According to r2SCAN+U, gamma-LiFeO2 has a net spin moment of 0.00 μB per atom.
According to PBEsol, orthorhombic FeNi2Pt (No. 63) has an average phonon-limited current spin polarization of 93 %, a maximum spin polarization of the phonon-limited current over all directions of 95 %, an abs(mean current spin polarization), e–ph scattering only of 93 % and a phonon-limited electrical resistivity at 300 K in the lowest-resistivity direction of 3.63 μΩ cm.